Calculated properties

crystal & case & functional & remark & result \\
\hline
a Ge vacancy near the interface of pseudomorphic Si0.75Ge0.25 on Si(001) & 0.7 Å into the Si0.75Ge0.25 from interface 1, at a site bonded to 4 Si & TASK & one site in one model; one charge is only metastable; a nearby site is lower; a lower state of another sort isn't counted; the same calculation in HSE06 missed its lab check & (+2/+1) charge transition level above the VBM of Si$_{0.75}$Ge$_{0.25}$ -0.31 eV; (+1/0) charge transition level above the VBM of Si$_{0.75}$Ge$_{0.25}$ -0.30 eV \\
a regular Si-Si bond near the interface of SiO2 on Si0.75Ge0.25(001) strained to Si & 1.6 Å into the Si0.75Ge0.25 from interface 1, at a site bonded to 1 O + 3 Si & TASK & one site in one model; one charge is only metastable; the same calculation in HSE06 missed its lab check & (+2/+1) charge transition level above the VBM of Si$_{0.75}$Ge$_{0.25}$ -0.76 eV; (+2/0) charge transition level above the VBM of Si$_{0.75}$Ge$_{0.25}$ -1.23 eV; (+1/0) charge transition level above the VBM of Si$_{0.75}$Ge$_{0.25}$ -1.71 eV \\